Crystal & Space group & System & Functional & Remark & Result \\
\hline
Ti6C2N & P42/mnm & (001)-oriented surface, film thickness 9.2 Å & PET-OMAD-S (machine-learned potential) & - & E_surf 3.1 J/m² \\
Ag4Al3 & R3m & - & DFT (LDA) & doubtful: it includes the strain energy of another functional's geometry & ΔEf -0.1 eV atom⁻¹ \\